First-principles data

Q: What does DFT (PBEsol) give for HfTaO₄ (space group I4₁md, #109)?
A: The computed bandgap is 0.0 eV.

Q: What does DFT (r2SCAN) give for Lu3SnC (space group Pm-3m)?
A: The ρ(300 K) is 29 μΩ cm.

Q: What does DFT (r2SCAN) give for Cu₂MgSiS₄ (space group I4̄2m, #121)?
A: The mass per unit volume is 3.444 g cm⁻³, the mean NN distance is 2.220 Å, the cell parameter a is 5.386 Å, the c-axis length is 10.23 Å and the average nearest-neighbor distance at the 4-coordinate Mg site is 2.457 Å.
In the lab, Cu2MgSiS4 (orthorhombic, Pmn21) shows a density of 3.392 g/cm³ (from X-ray cell).

Q: What does PET-OMat-S (machine-learned potential) give for Ti₂Nb₃CN₄ (space group P6̄m2, #187)?
A: The bulk elastic modulus is 272 GPa.

Q: What does r²SCAN-L give for HfV₂Al₂In₂ (space group Imm2, #44)?
A: The cell volume per atom is 17 Å³/atom.

Task: estimate the MACE-MPA-0 (machine-learned potential) result for Hf2V3Cu (space group R-3m).
Answer: bulk elastic modulus 122 GPa

Q: What does hybrid DFT (HSE06) give for CGe₂Si₅ (space group Pmm2, #25)?
A: The wavenumber of the lowest-lying optical phonon at the Brillouin zone centre (negative if imaginary) is 88.37 cm^-1.

Task: estimate the vdW-DF3-opt2 result for ordered BaGa₀.₅Al₀.₅ (space group R3m, #160).
Answer: heat of formation -0.3 eV per atom

Task: estimate the r²SCAN+D3(BJ) result for CdI2-type SnSe₂ (+3% uniaxial strain along [11-20]).
Answer: E(ε) − E(0) 6.739 meV atom⁻¹ and applied uniaxial stress (σ > 0 for tension) 2.647 GPa

Task: estimate the DFT-LDA result for RbAuS₂ (space group Pmmm, #47).
Answer: computed direct gap Eg,dir 0.860 eV

Task: estimate the HISS result for Ge₃CO₈ (space group P1, #1) (on the lattice of Si3CO8).
Answer: computed bandgap 7.3 eV

Task: estimate the revTPSS result for Ti₂TaNbGe₂ (space group P4̄m2, #115).
Answer: electronic density of states near the Fermi level (within about 0.2 eV) 0.575 states/eV per atom

Task: estimate the DFT (PBEsol) result for TaNbW₂Mo₈ (space group P1̄, #2) (+1.2% biaxial strain in the (100) plane) (remark: doubtful).
Answer: E(ε) − E(0) 6.002 meV atom⁻¹

Q: What does optB88-vdW give for Ir₆Zn₃ZrAl₂ (space group Immm, #71) (-1.5% biaxial strain in the (100) plane)?
A: The electronic density of states near the Fermi level (within about 0.4 eV) is 0.236 states/eV per atom.

Q: What does PET-OMAD-S (machine-learned potential) give for Hg₄SSe₂Te (space group C2/m, #12) (on the lattice of Sn4SSe2Te) (remark: without LO-TO splitting)?
A: The maximum zone-center phonon frequency (no LO-TO splitting) is 168 cm^-1.

Q: What does DFT (PBEsol) give for Ni₂Al (space group Cmc2₁, #36)?
A: The wavenumber of the lowest-lying optical phonon at the Brillouin zone centre (negative if imaginary) is 83.07 cm^-1.

Q: What does hybrid DFT (HSE06) give for Ag₂CuAsS₄ (space group I4̄, #82)?
A: The computed bandgap is 1.4 eV.

Task: estimate the vdW-DF-cx result for Au₃Ag (space group Pmm2, #25) (at 1.5 GPa).
Answer: cell volume per atom 17 Å³/atom

Q: What does DFT (r2SCAN) give for Na3MnH6 (space group R-3) (-1.2% biaxial strain in the (11-20) plane)?
A: The cell volume per atom is 10 Å³/atom.

Q: What does DFT (r2SCAN) give for HfV₂TaC₄ (space group Pmm2, #25)?
A: The cell volume per atom is 10 Å³/atom.

Q: What does DFT (r2SCAN) give for ordered PbGe₀.₅Sn₀.₅ (space group Pmm2, #25)?
A: The longest Sn–neighbour distance in the first coordination sphere is 2.888 Å.

Task: estimate the GAM result for CuAgSn (space group R3̄m, #166).
Answer: electronic density of states near the Fermi level (within about 0.2 eV) 0.351 states/eV per atom

Q: What does DFT-LDA give for Cs₂RbAsF₆ (space group Fm3̄m, #225)?
A: The cell volume per atom is 19 Å³/atom.

Task: estimate the DFT (PBEsol) result for Sc₂CdO₄ (space group R3m, #160).
Answer: isotropic shear modulus μ (Hill approximation) 34.83 GPa, aggregate Young's modulus Y (VRH) 97.07 GPa, elastic stiffness c11 220.2 GPa, elastic stiffness c12 142.4 GPa and elastic stiffness c13 101.3 GPa

Q: What does r²SCAN+rVV10 give for InAsO₄ (space group Cmcm, #63)?
A: The cell volume per atom is 13 Å³/atom.

Task: estimate the AM05 result for LiRuBr₄ (space group I4̄, #82).
Answer: cell volume per atom 34 Å³/atom

Q: What does TM give for Ba₂ZrTiO₆ (space group Fm3̄m, #225) (+0.75% uniaxial strain along [111])?
A: The E(ε) − E(0) is 0.544 meV atom⁻¹ and the applied uniaxial stress (σ > 0 for tension) is 1.888 GPa.

Q: What does DFT-LDA give for Mn5Al (space group P4/mmm) (remark: doubtful: it includes the strain energy of another functional's geometry)?
A: The heat of formation is 0.3 eV per atom.

Q: What does PET-OMat-S (machine-learned potential) give for Mn₄Pd₄Ge (space group I4/mmm, #139) (remark: not the ground state)?
A: The elastic stiffness c44 is 52.61 GPa, the polycrystalline Poisson's ratio ν (Hill average) is 0.380, the aggregate compressional wave velocity VP is 4.014 km s⁻¹, the S-wave velocity of the polycrystalline material is 1.766 km s⁻¹ and the ΘD (elastic) is 241.2 K.

Task: estimate the DFT-LDA result for Ca₂ScN₃ (space group Immm, #71).
Answer: cell volume per atom 13 Å³/atom

Task: estimate the DFT (PBEsol) result for CsAgSnCl₆ (space group P312, #149) (+4.5% shear strain between [11-20] and [1-100]).
Answer: wavenumber of the lowest-lying optical phonon at the Brillouin zone centre (negative if imaginary) 21.35 cm^-1, ε∞ (isotropic average) 2.862 and static refractive index n(0) averaged over directions 1.692

Q: What does DFT (PBEsol) give for Na₂InSbI₆ (space group R3, #146)?
A: The mh* (harmonic average over directions) is 0.238 m_0, the isotropic shear modulus μ (Hill approximation) is 4.57 GPa, the aggregate Young's modulus Y (VRH) is 12.41 GPa, the elastic stiffness c11 is 18.70 GPa and the elastic stiffness c12 is 11.01 GPa.